| formula | symmetry | system | functional | surface energy [J/m2] |
|---|---|---|---|---|
| stannic selenide | No. 140 | (301) face | r²SCAN+rVV10 | 0.31 |